Relaxed structures from a DFT study of interstitial H near the interface of orthorhombic HfO2(100) on amorphous SiO2

They can include metastable forms and reference structures, such as a clean host or a free molecule. Learned potentials proposed many of the starting structures, and made any amorphous part.

A periodic cell (HHf50O174Si37, charge +1), relaxed in r2SCAN:
262
Lattice="11.2608 0 0 0.0512 11.2991 0 0 0 25.829" pbc="T T T"
O 8.591 5.858 0.042
O 11.178 10.096 0.048
O 6.715 1.07 0.15
O 2.944 6.026 0.102
O 5.006 7.627 0.181
O 7.288 8.864 0.243
O 9.282 1.892 0.304
O 4.956 4.227 0.333
O 2.479 10.776 0.281
O 0.182 6.42 0.37
Hf 3.583 9.132 0.93
Hf 9.066 4.089 0.986
Hf 2.454 1.402 1.241
Hf 1.429 4.961 1.182
Hf 11.252 8.419 1.177
Hf 5.899 2.842 1.284
Hf 4.669 5.871 1.304
Hf 6.766 10.679 1.273
Hf 10.374 0.537 1.404
Hf 8.2 7.396 1.396
O 4.34 1.659 1.832
O 10.921 3.86 1.766
O 1.887 8.377 1.82
O 8.729 10.683 1.754
O 6.57 6.244 1.891
O 7.631 3.35 2.395
O 5.22 10.059 2.384
O 0.775 1.079 2.49
O 2.036 3.245 2.458
O 3.05 5.495 2.507
O 9.861 7.886 2.547
O 8.837 5.589 2.606
O 4.158 7.803 2.615
O 6.513 0.981 2.735
O 10.995 10.122 2.653
O 5.247 4.138 2.946
O 2.924 11.068 2.889
O 9.717 1.693 3.05
O 0.717 6.204 2.995
O 7.452 8.684 2.967
Hf 4.662 0.561 3.642
Hf 0.2 2.857 3.581
Hf 2.409 7.324 3.637
Hf 7.034 5.125 3.652
Hf 9.229 9.665 3.701
Hf 5.625 8.566 3.948
Hf 7.918 1.82 4.02
Hf 3.427 4.048 4.011
Hf 10.239 6.291 4.028
Hf 1.21 10.872 3.994
O 3.553 2.022 4.499
O 10.28 4.233 4.507
O 5.802 6.523 4.477
O 1.292 8.796 4.476
O 8.093 11.073 4.543
O 0.481 1.318 5.013
O 7.248 3.564 5.029
O 2.766 5.804 5.046
O 9.523 8.085 5.036
O 5.024 10.317 4.994
O 1.654 3.553 5.191
O 8.423 5.816 5.219
O 3.908 8.066 5.222
O 10.676 10.352 5.244
O 6.138 1.291 5.302
O 4.661 4.266 5.701
O 0.188 6.536 5.715
O 6.912 8.803 5.665
O 2.462 11.072 5.678
O 9.118 2.034 5.75
Hf 2.285 1.821 6.269
Hf 9.051 4.081 6.298
Hf 4.553 6.342 6.266
Hf 0.064 8.614 6.264
Hf 6.827 10.855 6.279
Hf 10.307 0.646 6.615
Hf 1.347 5.121 6.641
Hf 8.07 7.413 6.596
Hf 3.623 9.657 6.604
Hf 5.815 2.877 6.659
O 10.888 3.97 7.149
O 6.389 6.214 7.102
O 1.902 8.533 7.112
O 4.097 1.742 7.186
O 8.633 10.793 7.162
O 0.829 1.135 7.574
O 3.13 5.654 7.645
O 9.862 7.935 7.617
O 5.385 10.209 7.63
O 7.594 3.43 7.693
O 8.736 5.671 7.821
O 4.256 7.951 7.824
O 10.988 10.18 7.799
O 6.492 1.158 7.942
O 1.977 3.384 7.901
O 0.758 6.236 8.334
O 7.489 8.535 8.32
O 9.731 1.746 8.411
O 5.223 3.945 8.409
O 3.058 10.779 8.354
Hf 4.72 0.644 8.945
Hf 0.18 2.883 8.936
Hf 6.914 5.202 8.902
Hf 2.494 7.403 8.86
Hf 9.183 9.708 8.871
Hf 1.213 10.789 9.137
Hf 10.165 6.4 9.171
Hf 7.891 1.919 9.34
Hf 3.406 4.018 9.344
Hf 5.668 8.673 9.283
O 1.196 8.729 9.63
O 5.663 6.575 9.666
O 10.259 4.329 9.802
O 8.217 11.213 9.93
O 3.502 1.95 9.968
O 0.615 1.226 10.087
O 2.713 5.815 10.226
O 9.552 8.141 10.208
O 5.117 10.433 10.235
O 10.656 10.347 10.334
O 7.261 3.702 10.382
O 8.367 5.955 10.375
O 3.857 8.167 10.5
O 6.142 1.449 10.598
O 1.585 3.534 10.596
O 6.958 8.916 10.942
O 4.621 4.285 11.039
O 11.251 6.542 11
O 9.098 2.197 11.137
O 2.235 10.811 11.097
Hf 4.432 6.383 11.423
Hf 0.124 8.639 11.418
Hf 2.157 1.548 11.5
Hf 8.996 4.263 11.476
Hf 9.95 0.411 11.664
Hf 6.697 10.922 11.652
Hf 1.224 5.263 11.84
Hf 8.201 7.537 11.827
Hf 5.879 3.037 12.105
O 6.35 6.334 12.134
O 1.816 8.2 12.267
Hf 3.334 9.476 12.29
O 10.812 3.984 12.477
O 0.28 1.479 12.595
O 8.434 11.031 12.557
O 3.005 5.79 12.813
O 3.464 0.984 12.927
O 9.869 8.158 12.857
O 10.972 10.286 12.905
O 8.755 5.786 12.96
O 6.074 1.253 13.113
O 4.596 7.722 13.139
O 5.169 10.34 13.058
O 1.896 3.268 13.236
O 7.454 3.783 13.196
Si 0.278 2.876 13.39
O 7.269 8.242 13.524
O 4.53 3.404 13.574
Si 6.077 7.199 13.553
Si 4.775 0.493 13.766
O 0.796 5.836 13.76
Si 10.318 9.255 13.995
Si 7.801 5.13 14.127
O 2.711 9.845 14.153
Si 2.277 6.106 14.309
Si 3.153 3.486 14.376
O 6.462 5.979 14.595
O 10.982 2.706 14.844
O 0.322 8.692 14.808
O 9.183 9.6 15.091
O 2.881 4.865 15.162
O 2.553 7.424 15.176
Si 1.891 8.909 15.169
O 4.725 0.64 15.393
O 2.831 2.319 15.456
O 8.694 4.956 15.455
O 0.375 0.306 15.924
Si 11.031 1.778 16.167
Si 4.061 1.79 16.366
O 9.488 7.346 16.405
O 5.028 3.101 16.519
O 9.484 1.583 16.585
Si 9.191 8.938 16.587
Si 9.39 5.761 16.694
O 1.808 9.534 16.682
O 10.793 5.028 17.04
Si 0.568 10.483 17.114
O 0.576 2.643 17.27
O 7.459 3.048 17.344
O 7.765 9.14 17.378
O 10.423 9.677 17.364
Si 5.988 3.551 17.74
O 3.631 1.377 17.884
Si 8.687 2.165 17.86
Si 11.08 3.815 18.092
O 6.032 5.139 18.087
O 8.585 5.55 18.061
O 0.821 0.055 18.451
O 8.098 0.919 18.689
O 9.732 3.101 18.688
Si 7.277 5.78 18.941
Si 7.095 8.897 18.86
O 5.491 2.752 19.056
O 7.253 7.348 19.236
O 5.5 9.132 19.182
O 0.736 4.318 19.298
Si 4.185 1.85 19.361
O 1.368 6.891 19.636
O 7.905 9.859 19.877
Si 0.387 10.945 19.937
Si 8.482 0.038 19.98
O 0.603 9.36 19.958
O 4.634 0.548 20.188
O 10.111 11.276 20.159
O 7.399 5.003 20.345
Si 1.209 5.435 20.331
O 3.231 2.658 20.417
O 3.126 8.755 20.399
Si 1.595 8.241 20.503
Si 4.73 8.824 20.595
O 2.645 5.1 20.967
O 1.136 0.423 21.095
O 7.928 0.802 21.264
O 5.062 4.264 21.327
O 5.245 7.448 21.291
Si 3.525 3.869 21.497
O 0.172 5.56 21.58
Si 6.596 4.565 21.669
O 5.086 9.93 21.737
Si 4.68 0.199 21.773
O 1.072 7.98 22.024
O 7.306 3.237 22.231
Si 7.256 1.645 22.418
O 3.295 0.454 22.528
Si 1.704 0.639 22.576
O 5.743 1.109 22.582
Si 0.449 6.661 22.741
O 6.577 5.758 22.772
Si 5.531 6.992 22.816
O 3.259 3.624 23.082
O 1.319 2.064 23.238
O 4.149 6.624 23.564
O 10.366 6.814 23.62
O 1.188 10.816 23.624
O 6.235 8.185 23.69
O 8.12 1.363 23.768
O 1.613 6.224 23.761
Si 2.319 2.929 24.232
Si 2.866 6.879 24.528
H 11.11 4.18 24.852
O 10.215 4.565 24.991
O 2.699 8.409 25.035
Si 7.921 1.9 25.246
Si 10.075 6.338 25.157
Si 5.94 8.669 25.175
Si 1.111 10.973 25.208
O 3.132 1.994 25.269
O 1.482 3.879 25.276
O 7.424 3.399 25.592
O 5.224 10.075 25.567
O 0.602 1.121 25.819
O 9.675 7.911 25.794

A periodic cell (HHf50O174Si37, charge +2, net moment 1 μB), relaxed in r2SCAN:
262
Lattice="11.2608 0 0 0.0512 11.2991 0 0 0 25.829" pbc="T T T"
O 8.589 5.857 0.049
O 11.176 10.098 0.047
O 2.941 6.025 0.107
O 6.71 1.07 0.159
O 5.002 7.624 0.181
O 7.281 8.862 0.249
O 9.276 1.895 0.321
O 4.946 4.218 0.344
O 2.475 10.773 0.292
O 0.176 6.418 0.38
Hf 3.575 9.12 0.921
Hf 9.064 4.088 0.989
Hf 2.452 1.403 1.235
Hf 1.427 4.956 1.177
Hf 11.248 8.419 1.174
Hf 5.897 2.838 1.291
Hf 4.665 5.869 1.301
Hf 6.759 10.677 1.274
Hf 10.375 0.532 1.4
Hf 8.197 7.395 1.397
O 4.334 1.657 1.844
O 10.918 3.856 1.776
O 1.881 8.375 1.829
O 8.723 10.678 1.762
O 6.566 6.239 1.896
O 7.63 3.349 2.406
O 5.222 10.062 2.403
O 0.772 1.077 2.49
O 2.034 3.242 2.471
O 3.049 5.494 2.509
O 9.859 7.887 2.549
O 8.835 5.587 2.614
O 4.158 7.804 2.621
O 6.511 0.981 2.744
O 10.993 10.121 2.658
O 2.922 11.068 2.909
O 5.246 4.133 2.959
O 0.716 6.2 3.007
O 7.449 8.675 2.984
O 9.716 1.684 3.062
Hf 4.659 0.558 3.646
Hf 0.195 2.853 3.578
Hf 2.405 7.323 3.633
Hf 7.03 5.123 3.651
Hf 9.222 9.666 3.696
Hf 7.917 1.819 4.02
Hf 3.423 4.044 4.006
Hf 10.236 6.291 4.024
Hf 5.619 8.567 3.953
Hf 1.208 10.869 3.994
O 3.555 2.019 4.521
O 10.281 4.232 4.518
O 5.8 6.524 4.487
O 1.289 8.794 4.489
O 8.086 11.068 4.558
O 0.484 1.315 5.022
O 7.248 3.562 5.038
O 2.765 5.8 5.045
O 9.519 8.085 5.041
O 5.021 10.319 5.021
O 1.652 3.549 5.201
O 8.42 5.815 5.227
O 3.902 8.066 5.235
O 6.135 1.291 5.314
O 10.668 10.352 5.251
O 4.658 4.265 5.709
O 0.182 6.537 5.725
O 6.903 8.804 5.688
O 2.457 11.066 5.695
O 9.117 2.034 5.761
Hf 2.288 1.816 6.267
Hf 9.051 4.081 6.293
Hf 4.554 6.336 6.259
Hf 0.058 8.613 6.258
Hf 6.822 10.855 6.28
Hf 10.308 0.645 6.609
Hf 1.343 5.117 6.627
Hf 8.071 7.409 6.59
Hf 3.624 9.656 6.613
Hf 5.814 2.878 6.657
O 6.389 6.216 7.11
O 1.892 8.546 7.133
O 4.095 1.746 7.219
O 10.883 3.971 7.163
O 8.627 10.8 7.175
O 0.825 1.136 7.587
O 3.121 5.654 7.638
O 9.854 7.939 7.627
O 7.593 3.433 7.699
O 5.393 10.209 7.684
O 8.744 5.671 7.832
O 4.249 7.951 7.84
O 10.982 10.175 7.809
O 1.973 3.385 7.908
O 6.484 1.16 7.952
O 0.754 6.245 8.333
O 7.487 8.529 8.34
O 9.729 1.75 8.424
O 5.229 3.962 8.411
O 3.06 10.786 8.36
Hf 2.476 7.393 8.844
Hf 0.176 2.891 8.933
Hf 6.918 5.209 8.895
Hf 9.171 9.71 8.862
Hf 4.714 0.64 8.957
Hf 1.21 10.812 9.121
Hf 10.171 6.409 9.176
Hf 7.888 1.921 9.327
Hf 3.412 4.02 9.327
Hf 5.669 8.674 9.284
O 5.67 6.599 9.671
O 1.224 8.743 9.684
O 10.301 4.359 9.841
O 8.195 11.206 9.939
O 3.512 1.956 9.981
O 0.6 1.237 10.104
O 2.723 5.807 10.213
O 9.568 8.15 10.223
O 5.013 10.419 10.347
O 10.647 10.361 10.338
O 7.265 3.701 10.378
O 8.379 5.956 10.378
O 3.832 8.165 10.512
O 6.144 1.438 10.595
O 1.596 3.52 10.598
O 6.948 8.935 10.948
O 4.633 4.289 11.037
O 0.073 6.607 11.01
O 2.235 10.847 11.042
O 9.093 2.197 11.138
Hf 4.443 6.37 11.423
Hf 0.089 8.696 11.413
Hf 2.155 1.566 11.496
Hf 8.99 4.263 11.487
Hf 9.969 0.438 11.671
Hf 6.744 10.938 11.66
Hf 1.208 5.228 11.818
Hf 8.187 7.53 11.822
Hf 5.89 3.039 12.085
O 6.361 6.317 12.132
Hf 3.524 9.604 12.084
O 1.899 8.366 12.339
O 10.807 3.966 12.485
O 0.282 1.468 12.619
O 8.462 11.043 12.579
O 2.978 5.805 12.774
O 9.851 8.165 12.838
O 3.482 0.875 12.892
O 10.974 10.272 12.911
O 8.761 5.784 12.961
O 6.099 1.256 13.105
O 4.613 7.722 13.108
O 5.223 10.325 13.116
O 1.893 3.242 13.238
O 7.455 3.784 13.191
Si 0.269 2.867 13.414
O 4.508 3.345 13.542
O 7.276 8.23 13.522
Si 6.08 7.19 13.551
O 0.792 5.823 13.742
Si 4.812 0.502 13.773
O 2.571 9.76 13.934
Si 10.285 9.247 13.995
Si 7.806 5.128 14.131
Si 2.275 6.081 14.285
Si 3.151 3.458 14.374
O 6.458 5.969 14.591
O 0.282 8.62 14.781
O 10.965 2.711 14.864
O 2.9 4.853 15.132
O 2.564 7.405 15.137
Si 1.847 8.851 15.089
O 9.178 9.605 15.105
O 4.726 0.648 15.392
O 2.823 2.299 15.454
O 8.699 4.955 15.454
O 0.366 0.317 15.917
Si 11.003 1.776 16.188
Si 4.061 1.799 16.375
O 9.496 7.341 16.397
O 5.007 3.125 16.505
O 1.863 9.571 16.546
O 9.459 1.566 16.605
Si 9.218 8.932 16.604
Si 9.391 5.758 16.699
O 10.79 5.018 17.044
Si 0.619 10.479 17.079
O 0.55 2.625 17.297
O 7.439 3.073 17.311
O 10.495 9.645 17.336
O 7.809 9.15 17.41
Si 5.975 3.584 17.726
O 3.637 1.379 17.885
Si 8.646 2.179 17.861
Si 11.057 3.81 18.11
O 6.029 5.17 18.076
O 8.58 5.561 18.061
O 0.995 11.282 18.433
O 8.015 0.961 18.702
O 9.696 3.111 18.687
Si 7.276 5.795 18.947
Si 7.114 8.909 18.885
O 5.478 2.786 19.041
O 5.512 9.131 19.182
O 0.716 4.311 19.312
O 7.276 7.36 19.263
Si 4.193 1.861 19.362
O 1.351 6.887 19.639
O 7.91 9.889 19.897
Si 0.408 10.937 19.905
O 10.081 0.032 19.98
Si 8.491 0.07 19.96
O 0.563 9.348 19.997
O 4.664 0.56 20.174
O 7.387 4.998 20.339
Si 1.198 5.431 20.338
O 3.229 2.655 20.418
O 3.112 8.758 20.365
Si 1.585 8.236 20.508
Si 4.717 8.82 20.583
O 2.637 5.095 20.968
O 1.113 0.417 21.093
O 8.035 0.819 21.291
O 5.058 4.258 21.332
O 5.223 7.444 21.286
Si 3.52 3.867 21.498
O 0.163 5.556 21.589
Si 6.592 4.561 21.669
O 5.062 9.924 21.727
Si 4.691 0.199 21.757
O 1.1 7.963 22.039
O 7.308 3.236 22.232
Si 7.289 1.643 22.415
O 3.302 0.479 22.501
Si 1.707 0.64 22.564
O 5.783 1.08 22.558
Si 0.45 6.653 22.747
O 6.571 5.761 22.767
Si 5.522 6.992 22.809
O 3.255 3.623 23.085
O 1.316 2.058 23.238
O 4.143 6.623 23.566
O 10.367 6.816 23.627
O 1.211 10.812 23.622
O 6.224 8.188 23.687
O 8.129 1.369 23.782
O 1.604 6.204 23.775
Si 2.319 2.922 24.23
Si 2.859 6.871 24.526
H 11.102 4.173 24.847
O 10.212 4.563 24.998
O 2.686 8.4 25.041
Si 10.073 6.337 25.159
Si 5.936 8.667 25.174
Si 1.114 10.973 25.203
Si 7.918 1.902 25.256
O 3.133 1.983 25.266
O 1.486 3.864 25.288
O 7.419 3.4 25.605
O 5.218 10.07 25.578
O 0.6 1.119 25.818
O 9.67 7.91 25.798

A periodic cell (HHf50O174Si37, charge +2, net moment 1 μB), relaxed in r2SCAN:
262
Lattice="11.2608 0 0 0.0512 11.2991 0 0 0 25.829" pbc="T T T"
O 11.196 10.131 0.027
O 6.684 1.07 0.139
O 8.606 5.828 0.055
O 2.889 6.043 0.136
O 4.909 7.661 0.208
O 9.248 1.889 0.332
O 7.23 8.833 0.273
O 4.827 4.165 0.425
O 0.153 6.406 0.389
O 2.462 10.914 0.363
Hf 2.362 1.804 0.921
Hf 9.059 4.06 1.012
Hf 11.266 8.438 1.127
Hf 3.531 9.282 1.089
Hf 6.784 10.688 1.246
Hf 5.842 2.788 1.329
Hf 1.424 5.03 1.275
Hf 4.643 5.904 1.286
Hf 10.416 0.539 1.399
Hf 8.203 7.376 1.399
O 8.736 10.675 1.749
O 4.186 1.583 1.781
O 10.929 3.82 1.759
O 6.558 6.194 1.869
O 1.859 8.304 1.863
O 0.907 1.061 2.431
O 7.635 3.309 2.418
O 5.309 10.019 2.402
O 2.023 3.316 2.488
O 9.905 7.865 2.53
O 3.097 5.513 2.552
O 8.831 5.569 2.617
O 11.005 10.123 2.633
O 6.434 1.002 2.721
O 4.165 7.816 2.661
O 5.258 4.036 3.013
O 0.739 6.122 3.034
O 7.491 8.59 3.018
O 2.995 10.621 2.997
O 9.753 1.645 3.061
Hf 4.571 0.483 3.587
Hf 0.215 2.818 3.584
Hf 7.023 5.091 3.65
Hf 2.429 7.324 3.672
Hf 9.241 9.639 3.686
Hf 7.901 1.789 4.009
Hf 3.432 4.022 4.028
Hf 10.238 6.271 4.028
Hf 5.644 8.543 3.968
Hf 1.234 10.826 3.962
O 3.5 1.95 4.473
O 10.288 4.201 4.508
O 5.79 6.484 4.485
O 1.246 8.747 4.499
O 8.066 11.035 4.516
O 0.492 1.283 5.002
O 7.256 3.542 5.042
O 9.52 8.063 5.04
O 5.034 10.306 5.025
O 2.763 5.778 5.071
O 1.66 3.52 5.214
O 8.426 5.79 5.222
O 3.906 8.043 5.25
O 10.668 10.331 5.232
O 6.151 1.278 5.308
O 9.116 2.003 5.741
O 4.647 4.225 5.726
O 0.169 6.503 5.734
O 6.9 8.775 5.702
O 2.446 11.034 5.7
Hf 2.286 1.781 6.266
Hf 9.056 4.054 6.285
Hf 4.553 6.311 6.273
Hf 0.056 8.593 6.258
Hf 6.815 10.841 6.268
Hf 10.311 0.62 6.593
Hf 1.343 5.091 6.634
Hf 8.077 7.384 6.591
Hf 3.629 9.64 6.613
Hf 5.828 2.848 6.657
O 6.393 6.188 7.107
O 1.893 8.521 7.132
O 4.099 1.715 7.202
O 10.884 3.942 7.159
O 8.63 10.773 7.154
O 0.821 1.115 7.579
O 9.853 7.919 7.629
O 7.602 3.411 7.7
O 3.126 5.628 7.652
O 5.397 10.19 7.684
O 8.747 5.648 7.83
O 4.251 7.93 7.842
O 10.982 10.156 7.802
O 6.486 1.139 7.948
O 1.972 3.361 7.912
O 0.754 6.224 8.337
O 7.489 8.504 8.343
O 9.728 1.725 8.415
O 5.234 3.935 8.415
O 3.06 10.768 8.359
Hf 2.474 7.377 8.845
Hf 0.172 2.871 8.93
Hf 6.919 5.188 8.894
Hf 9.168 9.694 8.854
Hf 4.715 0.624 8.954
Hf 1.208 10.794 9.119
Hf 10.169 6.393 9.176
Hf 7.89 1.904 9.323
Hf 3.412 4.006 9.322
Hf 5.671 8.657 9.281
O 5.67 6.58 9.667
O 1.222 8.727 9.684
O 10.3 4.342 9.839
O 8.189 11.187 9.927
O 3.511 1.94 9.972
O 0.597 1.219 10.101
O 2.719 5.792 10.216
O 9.565 8.137 10.223
O 10.645 10.345 10.333
O 5.013 10.403 10.344
O 7.266 3.686 10.38
O 8.379 5.942 10.377
O 3.83 8.149 10.508
O 6.143 1.423 10.588
O 1.594 3.504 10.596
O 6.945 8.921 10.948
O 4.631 4.277 11.033
O 0.067 6.593 11.011
O 2.238 10.835 11.04
O 9.095 2.182 11.133
Hf 4.442 6.356 11.418
Hf 0.085 8.682 11.413
Hf 2.157 1.555 11.491
Hf 8.99 4.25 11.487
Hf 9.977 0.427 11.667
Hf 6.745 10.926 11.654
Hf 1.208 5.214 11.814
Hf 8.186 7.519 11.821
Hf 5.892 3.03 12.078
O 6.359 6.311 12.129
Hf 3.526 9.588 12.08
O 1.896 8.357 12.339
O 10.804 3.954 12.486
O 0.286 1.458 12.619
O 8.466 11.03 12.568
O 2.976 5.799 12.771
O 9.845 8.161 12.842
O 3.486 0.882 12.889
O 10.976 10.263 12.909
O 8.758 5.776 12.96
O 6.106 1.249 13.096
O 4.61 7.718 13.101
O 5.22 10.322 13.114
O 1.891 3.243 13.231
O 7.453 3.777 13.191
Si 0.27 2.857 13.414
O 4.511 3.346 13.536
Si 6.076 7.185 13.546
O 7.273 8.222 13.522
O 0.788 5.82 13.736
Si 4.816 0.503 13.765
O 2.568 9.757 13.928
Si 10.281 9.245 13.996
Si 7.797 5.124 14.129
Si 2.271 6.08 14.279
Si 3.151 3.462 14.362
O 6.446 5.962 14.586
O 0.278 8.617 14.783
O 10.969 2.7 14.865
O 2.896 4.853 15.127
O 2.561 7.404 15.131
Si 1.844 8.849 15.084
O 9.178 9.618 15.107
O 4.742 0.668 15.383
O 2.821 2.301 15.439
O 8.684 4.969 15.457
O 0.365 0.315 15.937
Si 10.993 1.772 16.194
Si 4.07 1.822 16.355
O 9.472 7.356 16.394
O 4.994 3.167 16.484
O 1.866 9.566 16.542
O 9.444 1.563 16.598
Si 9.209 8.948 16.608
Si 9.376 5.774 16.699
O 10.775 5.024 17.028
Si 0.625 10.468 17.088
O 0.529 2.625 17.309
O 7.433 3.118 17.251
O 10.498 9.637 17.342
O 7.803 9.186 17.419
Si 5.976 3.63 17.694
Si 8.613 2.204 17.83
O 3.648 1.399 17.861
Si 11.027 3.82 18.101
O 6.04 5.208 18.084
O 8.585 5.591 18.077
O 1.016 11.242 18.454
O 7.936 1.015 18.677
O 9.66 3.127 18.669
Si 7.081 8.949 18.885
O 5.493 2.822 19.005
Si 7.281 5.838 18.962
O 5.468 9.132 19.166
Si 4.213 1.895 19.325
O 0.668 4.333 19.31
O 7.275 7.406 19.269
O 1.238 6.935 19.641
Si 8.437 0.134 19.933
O 10.026 0.071 19.873
O 7.83 9.962 19.904
Si 0.353 10.968 19.909
O 4.709 0.604 20.135
O 0.484 9.388 20.108
Si 1.157 5.464 20.318
O 3.055 8.77 20.337
O 3.232 2.697 20.362
O 7.403 5.075 20.375
Si 1.528 8.261 20.533
Si 4.661 8.837 20.564
O 2.637 5.162 20.867
O 0.999 0.498 21.097
O 5.053 4.325 21.233
O 8.05 0.911 21.273
O 5.163 7.474 21.297
Si 3.519 3.939 21.403
O 0.181 5.528 21.619
Si 4.68 0.234 21.713
Si 6.56 4.626 21.672
O 5.001 9.951 21.7
O 1.112 7.938 22.075
O 7.244 3.291 22.25
O 3.266 0.558 22.377
Si 7.268 1.694 22.408
Si 1.68 0.709 22.531
O 5.778 1.084 22.539
O 6.464 5.795 22.801
Si 0.443 6.634 22.774
Si 5.436 7.05 22.834
O 3.264 3.749 23.006
O 1.326 2.157 23.182
O 4.044 6.743 23.596
O 10.337 6.788 23.622
O 1.255 10.877 23.614
O 6.156 8.231 23.715
O 8.109 1.427 23.776
O 1.558 6.202 23.855
Si 2.438 2.924 24.129
Si 2.782 6.966 24.602
H 11.055 4.099 24.772
O 3.288 1.841 24.965
O 10.221 4.532 25.002
Si 10.065 6.327 25.162
O 2.55 8.472 25.158
Si 5.86 8.684 25.213
Si 1.15 11.002 25.201
Si 7.89 1.924 25.262
O 1.739 3.632 25.502
O 7.372 3.407 25.648
O 5.179 10.101 25.62
O 0.556 1.166 25.73
O 9.657 7.909 25.786
